First-principles data

Calculations on InGa7Se6S2 (space group P3m1) (at 2 GPa) with DFT (LDA) yield a calculated smallest direct gap of 0.672 eV.